Computed values

* HgPbBaO2Br2 (space group Cm), (010) surface plane, 6.2-Å-thick slab: HISS+SOC ionization potential 6.43 eV